First-principles data

## CaVMoO6 (#9)
r2SCAN+U shifted to the HSE06 gap results
calculated onset above band gap: 0.05 eV
onset of direct absorption at 10 per μm: 4.78 eV
direct absorption at 589 nm: 0.00 per μm
efficiency of an ideal solar cell 0.5 μm thick by direct absorption: 8.7 %

## Cu2HgSnTeS3 (#8)
DFT (r2SCAN) results
interband ε2 (3 eV): 5.1
interband ε2 (5 eV): 8.0

## Y3Pt5Si (#74)
DFT (r2SCAN) results
volume: 19 Å³ per atom

## In3SnO6 (#148)
DFT (r2SCAN) results
electrons per atom (filled shells, In 5s): 0.7
band centre from the Fermi level (filled shells, In 5s): -7.86 eV
electrons per atom (filled shells, In 5p): 0.7
band centre from the Fermi level (filled shells, In 5p): -6.77 eV
electrons per atom (filled shells, Sn 5s): 0.7
band centre from the Fermi level (filled shells, Sn 5s): -9.82 eV

## Y4InGa (#11)
DFT (r2SCAN) results
electrons per atom (filled shells, Ga 4s): 1.2
band centre from the Fermi level (filled shells, Ga 4s): -6.17 eV
electrons per atom (filled shells, Ga 4p): 2.6
band centre from the Fermi level (filled shells, Ga 4p): -1.54 eV

## C22H16N2O (#1)
r2SCAN+rVV10 results
hole mass (at 7° from [01−1]): 12 m_e
hole mass (at 9° from [011]): 34 m_e

## Ni14PdCu (Amm2)
DFT (r2SCAN) results
plasma frequency: 5.63 eV
rms Fermi velocity: 3.38 ×10⁵ m/s
resistivity times mean free path: 7.83 ×10⁻¹⁶ Ω m²
lowest plasma frequency: 5.30 eV
highest plasma frequency: 5.83 eV
resistivity times mean free path along best axis: 7.36 ×10⁻¹⁶ Ω m²

## SrRhCuIn (R3m)
DFT (r2SCAN) results
plasma frequency: 5.02 eV
rms Fermi velocity: 6.43 ×10⁵ m/s
resistivity times mean free path: 13.3 ×10⁻¹⁶ Ω m²
lowest plasma frequency: 2.89 eV
highest plasma frequency: 5.80 eV
resistivity times mean free path along best axis: 10.2 ×10⁻¹⁶ Ω m²

## PdAu8Al2 (C2/m)
DFT (r2SCAN) results
mean interband ε2 from 800 to 2500 nm: 37

## Ag2S (#129)
r2SCAN+rVV10 results
hole mass (in the ab plane): 0.40 m_e
hole mass (along c): 0.51 m_e
experimental value: Ag2S (β): hole mass 0.23 m_e

## CaMgGa2 (#123)
DFT (r2SCAN) results
plasma frequency: 6.66 eV
rms Fermi velocity: 11.5 ×10⁵ m/s
resistivity times mean free path: 13.3 ×10⁻¹⁶ Ω m²
lowest plasma frequency: 4.61 eV
highest plasma frequency: 7.47 eV
resistivity times mean free path along best axis: 10.9 ×10⁻¹⁶ Ω m²

## C15H11AgCl3N5O3 (#2)
r2SCAN+rVV10 results
bulk over shear modulus: 2.81
longitudinal sound speed: 3.82 km/s
transverse sound speed: 1.88 km/s
mean sound speed: 2.11 km/s
Debye temperature: 281 K
minimum lattice thermal conductivity: 0.85 W/(m K)